With MACE-MPA-0+D3(BJ) (machine-learned potential), we obtain for In2Al3P2As3 (R3m) a shear modulus (Hill average) of 30.06 GPa, a Young's modulus (Hill average) of 79.81 GPa, an elastic constant C11 of 130.9 GPa, an elastic constant C12 of 57.14 GPa, an elastic constant C13 of 45.33 GPa and an elastic constant C33 of 137.0 GPa.

With SevenNet-l3i5 (machine-learned potential), we obtain for Mg3PbSe2Te2 (No. 6) (remark: without LO-TO splitting) a top optical phonon of 274 cm⁻¹.